PBE gives calcite-type gallium borate (-1.5% isotropic strain within the (0001) plane) an electron effective mass of 0.56 m_e.